We ran LDA (VWN) on TiAuNiGa (space group F-43m) (on the lattice of TiPdNiGa) and found that its calculated VBM–CBM gap is 0.00 eV.

When In4AlP3As2 (space group I-4m2) is calculated with r²SCANh, the calculated VBM–CBM gap is 1.54 eV.

We ran PBEsol+SOC on HfTe (space group P-6m2) and found that its average DOS within approximately ±0.2 eV of the Fermi level is 0.139 states/eV per atom.

We ran rVV10 on MoPt3S8 (space group C2/m) (remark: not the ground state) and found that its average DOS within approximately ±0.4 eV of the Fermi level is 0.287 states/eV per atom, its spin polarization around the Fermi energy is 36.97 % and its largest local spin magnetic moment μ_spin is 1.310 Bohr magnetons.